Calculations on a Ga atom (bonded to 5 O; 3.20 Å from the defect) at interstitial H (charge -1; as H on metal; nearest metals Ga at 1.6 Å, Ga at 1.7 Å, Ga at 2.7 Å, Ga at 3.1 Å and Ga at 3.1 Å) in amorphous In-Ga oxide (In:Ga = 1:5) with DFT-r2SCAN (remark: such values missed their lab check; a learned potential made the glass; usually not the lowest form at this charge) yield a gallium-71 quadrupolar coupling C_Q of 15.3 MHz and a quadrupole asymmetry parameter η of 0.65.
With LAK on r2SCAN geometries, we obtain for a Ga atom (bonded to 4 O at 1.80 to 1.98 Å) in a-InGaZnO (In:Ga:Zn = 1:4:1) (sample 6, generated by quenching, no defect introduced) (remark: such values missed their lab check; a learned potential made the glass) a gallium-71 quadrupolar coupling C_Q of 28.8 MHz.
Calculations on a Ga atom (bonded to 4 O at 1.83 to 1.91 Å) (the lower in coupling of 2 such) in In-Ga-O in the amorphous phase (In:Ga at. ratio 1:2) (sample 3, generated by quenching, no defect introduced) with r2SCAN with semicore states (remark: such values missed their lab check; a learned potential made the glass) yield a gallium-71 quadrupolar coupling C_Q of 19.7 MHz.
Calculations on a Ga atom (bonded to 4 O; 3.54 Å from the defect) at interstitial H (charge +1; as a hydroxyl; nearest metals Ga at 2.4 Å, Zn at 2.4 Å, Ga at 3.0 Å, Zn at 3.1 Å and Zn at 3.5 Å) in amorphous Ga-Zn oxide (Ga:Zn = 1:1) with DFT-r2SCAN (remark: such values missed their lab check; a learned potential made the glass) yield a gallium-71 quadrupolar coupling C_Q of 21.0 MHz and a quadrupole asymmetry parameter η of 0.34.